Task: estimate the HSE06 result for near-interfacial V_N in an amorphous Al2O3/Si3N4 bilayer, both layers amorphous (1.2 Å into the amorphous Si3N4 from interface 2, at a site bonded to 3 Si) (remark: one site in one model; the defect moves or rebonds away from this site).
Answer: net spin magnetic moment in charge state 0 1 Bohr magnetons, shortest Si···Si separation across the vacancy, charge state 0 2.72 angstrom and highest Hirshfeld atomic spin density, on Si, q = 0 0.29 Bohr magnetons

Task: estimate the r²SCAN result for a near-interface interstitial H atom in the Al2O3-on-In0.5Ga0.5As(110) stack (8.0 Å into the In0.5Ga0.5As from interface 2, the lower (110) face of In0.5Ga0.5As against Al2O3, bonded to 1 As at charge +1, bonded to 1 Ga at charge -1, Fermi level at the VBM of In0.5Ga0.5As, against H2 molecules) (remark: one site in one model; its depth differs with its charge; not checked against measurements).
Answer: formation energy, charge state +1 0.83 eV and formation energy, charge state -1 1.72 eV

Task: estimate the harmonic transition-state theory on rev-vdW-DF2 result for the elementary step CHCHCC(O)CH2CH2CC* + * → CCHCC(O)CH2CH2CC* + H* on Ir(100) (remark: this method missed its lab check on barriers).
Answer: 200 °C forward rate constant, log10(k/s⁻¹) 2.3, 300 °C forward rate constant, log10(k/s⁻¹) 4.3, 400 °C forward rate constant, log10(k/s⁻¹) 5.7 and log10(k_rev/s⁻¹) at 300 °C, per site at unit coverages 6.0

Q: What does PBEsol give for polar orthorhombic (Pca21) ZrO2 with Al on 3.12% of the cation sites and Cl on 1.56% of the anion sites (stress-free, one quasi-random Zr31AlO63Cl cell, single domain, axis 1 the long one and 3 along the polarization as counted from fluorite) (remark: not checked against measurements)?
A: The piezoelectric coefficient e33 is -1.74 C/m², the piezoelectric coefficient e31 is -1.93 C/m², the piezoelectric coefficient e32 is -1.98 C/m², the piezoelectric coefficient e15 is -0.33 C/m² and the piezoelectric coefficient e24 is 0.73 C/m².

Task: estimate the HSE06 result for Mo on the Ba site in rhombohedral barium titanate (space group R3m, rhombohedral).
Answer: 0–0 transition energy for electron capture starting from charge state +4 2.19 eV, lattice relaxation energy for electron capture by the +4 charge state 1.04 eV, mean energy of the phonons coupled to electron capture by a center of charge +4 82 meV, lower-bound estimate of the Huang–Rhys parameter S for electron trapping in charge state +4 12.8, classical CC-diagram barrier to nonradiative electron trapping by a defect of charge +4 0.31 eV and free-to-bound emission peak (radiative electron capture, initial q = +4) 1.14 eV

Task: estimate the optB86b-vdW on r2SCAN geometries result for Ir migration by the vacancy mechanism in WSi2 (space group I4/mmm) (starting from Ir on Si's site and a vacancy of Si, whose lowest pair has Ir moved to W's site) (remark: the same calculation in r2SCAN missed its lab check; may not be converged with the cell's size; an upper bound; sensitive to the numerical settings).
Answer: Q at fixed vacancy concentration 0.27 eV

Q: What does PBEsol ΔSCF on HSE06 geometries give for a Si atom (bonded to 3 O at 1.61 to 1.65 Å and 1 Si at 2.37 Å; 1.4 Å from the defect's centre; 4.2 Å into the amorphous SiO2 from the interface) at an O vacancy (charge 0; 4.6 Å into the amorphous SiO2 from the interface) in a stack of monoclinic HfO2(001)/amorphous SiO2 stack (remark: atoms' shifts narrowly missed their lab check; one small model of the interface; the frozen core made Si's shifts 12% too large in test molecules)?
A: The ΔE_B(Si 2p) relative to the same atom in the defect-free system is -0.66 eV, the Si 2p initial-state shift referenced to the same atom without the defect is -0.25 eV and the screening part of the defect-induced Si 2p core-level shift (same atom, with vs. without the defect) is -0.41 eV.

Task: estimate the r2SCAN+rVV10 on rev-vdW-DF2 geometries result for an ordered monolayer of the thiol C6H6S (R-SH → RS* + ½ H2, R = phenyl) on (111) face of bare palladium (4.36 molecules per nm², 2 per cell) (remark: not checked against measurements; r2SCAN+rVV10's magnetism here may be an artefact).
Answer: ΔE_rxn per molecule (vs uncoated surface + gas, negative if favourable) -1.97 eV and substrate workfunction (WF) before SAM deposition 5.34 eV

Task: estimate the PBEsol ΔSCF on r2SCAN+rVV10 geometries result for a surface O atom (bonded to 2 Zr, and to W of the adsorbate; 0.2 Å above the adsorbate-free surface's top heavy atom) beside reacted WCl6 (split into Cl5W (on O and Zr) and Cl (on Zr)) on bare monoclinic ZrO2(-111) (coverage 0.75 per nm²) (remark: its lab check passed, but had no case like this; other products may be lower; less sure, as electrons probably drifted into a level that the hole pulls down).
Answer: O 1s BE (vs. E_vac of the adsorbate-free surface, one-point calibration to experiment) 536.96 eV and O 1s relative binding energy (substrate line set to zero) 1.62 eV

Task: estimate the PBEsol result for a P adatom on Ti(0001) (remark: not checked against measurements; the program warned about an electronic state).
Answer: ΔE_ads from the free atom (negative = exothermic) -6.092 eV

Q: What does r2SCAN+rVV10 give for the reaction Te-O + NH3 → Te-NH2 + H-O of one molecule with one Te-O bond in amorphous TeO2 network (at one 1.84 Å bond picked for a low transition state, with the attacked Te bonded to 4 O, and the leaving O to 1 Te, at the transition state) (remark: a learned potential made the glass; the attacked bond doesn't fully break)?
A: The Bader charge on Te at the site of attack is 2.28 e, the Bader charge q(O) of the leaving atom is -1.18 e, the net Bader charge on the reacting molecule's N is -1.34 e and the atoms-in-molecules (AIM) net charge of the transferred hydrogen is 0.55 e.

Q: What does r²SCAN give for fcc Cu Σ5(310)[001] STGB (P on a host site at the boundary) (one P atom per 0.20 nm² of boundary, pulled along its normal at 0 K with the lateral lattice held, 40-site bicrystal 3.6 Å across at its narrowest with boundaries 12 Å apart, strain counted from the clean bicrystal's length, tension positive) (remark: not fully relaxed)?
A: The σ_nn(ε = 15%) is 8.6 GPa and the σ_nn(ε = 21%) is 7.5 GPa.